Simulation summary

compound & space group & case & theory & remark & result \\
\hline
As₁₄In₂Te₁₉ & P1 & middle pair & LDA & doubtful: it includes the strain energy of another functional's geometry & E(pair) − E(isolated defects) -0.298 eV \\
Ni₃MgLi₂H₉ & P3̄m1 & - & HSE06 & - & density of states within about 0.4 eV of the Fermi energy 0.106 states/eV per atom \\
(010) Au₂NiLa₂ surface & C2/m & film thickness 8.0 Å & HSE06 & doubtful: it includes the strain energy of another functional's geometry & specific surface energy 1.03 J m-2 \\
zirconium tritelluride & - & Zr_Te× (next to 4 Zr) in a sheet, Te-rich limit, 32-atom supercell & r2SCAN & - & formation enthalpy 4.98 eV \\
Mn2Co4PdPtNi8 & I-42m & - & PET-OMat-S (machine-learned potential) & - & formation enthalpy -0.03 eV atom⁻¹ \\
radium oxide & - & (112̄0)-oriented film, ≈12 Å thick, Ra → Ba substitution at the outermost Ra sites & HSEsol+SOC & - & theoretical Eg^dir 2.095 eV \\
HfGa2-type Al₂Ti & - & W_Ti, substituted fraction x = 1/8 & rev-vdW-DF2 & doubtful: it includes the strain energy of another functional's geometry & substitution energy 1.45 eV \\
SnAl₅Ba₅ & P6̄m2 & Ga_Al (4-fold site), substituted fraction x = 1/20 & PBEsol & - & density of states within about 0.4 eV of the Fermi energy 0.469 states/eV per atom \\
PrBa₂SbO₆ & R3̄ & - & r2SCAN & - & highest spin magnetic moment among all atomic sites 1.825 Bohr magnetons \\
(110) tantalum(IV) oxide surface & I4₁/a & film thickness 6.8 Å & r2SCAN & - & average distance from each atom to its closest neighbor 1.928 angstrom; film thickness t from the outermost nuclear positions 6.188 angstrom; shortest nearest-neighbor distance 1.857 angstrom \\
(100) double perovskite OsCoSr₂O₆ surface & I4/m & film thickness 8.2 Å & r2SCAN & - & density of states within about 0.2 eV of the Fermi energy 0.241 states/eV per atom; spin polarisation of the electronic states near the Fermi level 60.60 %; highest spin magnetic moment among all atomic sites 2.751 Bohr magnetons \\
LaPdAuAg & R3m & (11-20) surface, 11.5 Å film & r2SCAN & - & average distance from each atom to its closest neighbor 2.806 angstrom; film thickness t from the outermost nuclear positions 9.384 angstrom; shortest nearest-neighbor distance 2.668 angstrom \\